First-principles data

FeCo2Ir [P4/mmm] by r2SCAN → D(E$_{F}$) 0.70 per eV per atom
Al$_{2}$Gd [Fd$\bar{3}$m] by r2SCAN → D(E$_{F}$) 0.34 per eV per atom
Pd$_{2}$Ni$_{13}$ [P$\bar{1}$] by r2SCAN → D(E$_{F}$) 1.16 per eV per atom
PdZr$_{2}$As$_{2}$ [P6$_{3}$/mmc] by r2SCAN → D(E$_{F}$) 0.15 per eV per atom
CoLaGe$_{3}$ [Cmmm] by r2SCAN → D(E$_{F}$) 0.47 per eV per atom
Ni$_{2}$YSi [P6$_{3}$/mmc] by r2SCAN → D(E$_{F}$) 0.59 per eV per atom
NiV$_{2}$Si [P4/mmm] by r2SCAN → D(E$_{F}$) 0.60 per eV per atom
delta-Al$_{3}$Pd$_{2}$ by r2SCAN → D(E$_{F}$) 0.22 per eV per atom